First-principles data

* Rh2CuAl in P4mm: HSE06 E_form -0.4 eV per atom